crystal & symmetry & case & theory & remark & result \\
\hline
MgTi$_{3}$C & Pm$\bar{3}$m & - & HSE06 hybrid DFT & - & density of states within about 0.2 eV of the Fermi energy 0.425 states/eV per atom \\
Zr2NbN & P63/mmc & - & r2SCAN meta-GGA & - & density of states within about 0.2 eV of the Fermi energy 0.852 states/eV per atom \\
SrZnSi & P6$_{3}$/mmc & - & r2SCAN meta-GGA & - & density of states within about 0.2 eV of the Fermi energy 0.178 states/eV per atom \\
Mn3Co & P63/mmc & - & r2SCAN meta-GGA & doubtful: a missing or small moment may come from starting with too little spin, or none & density of states within about 0.2 eV of the Fermi energy 1.114 states/eV per atom \\
ZnRhIn$_{2}$ & P4/mmm & - & optB86b-vdW & - & density of states within about 0.2 eV of the Fermi energy 0.355 states/eV per atom; mean Fermi speed 6.724 10⁵ m/s \\
Ti$_{2}$Nb$_{4}$C$_{3}$ & P$\bar{3}$m1 & - & DFT (PBEsol) & - & density of states within about 0.2 eV of the Fermi energy 0.869 states/eV per atom \\
Lu$_{2}$PbBr$_{2}$ & R$\bar{3}$m & fixed Lu$_{2}$PbCl$_{2}$ cell & HSE06+D3(BJ) & - & density of states within about 0.2 eV of the Fermi energy 0.084 states/eV per atom \\
GaSb$_{4}$P$_{2}$As$_{3}$ & Imm2 & - & r2SCAN meta-GGA & - & density of states within about 0.2 eV of the Fermi energy 0.309 states/eV per atom \\
LaCu$_{2}$Ge$_{2}$ & I4/mmm & - & HSE06 hybrid DFT & - & density of states within about 0.2 eV of the Fermi energy 0.223 states/eV per atom \\
rock-salt InAs & Fm-3m & +2% biaxial strain in the (001) plane, other dimensions held & r2SCAN meta-GGA & - & density of states within about 0.2 eV of the Fermi energy 0.576 states/eV per atom; mean Fermi speed 7.677 10⁵ m/s; elastic strain energy 9.957 meV per atom; average in-plane normal stress (+ tensile, − compressive) 3.236 GPa \\
Ti4Mo & C2/m & - & SOGGA & - & density of states within about 0.2 eV of the Fermi energy 1.381 states/eV per atom \\
ZrTaAlC & P-3m1 & - & WC & - & density of states within about 0.2 eV of the Fermi energy 0.331 states/eV per atom; total-energy difference E − E_P63mc 38.00 meV per atom \\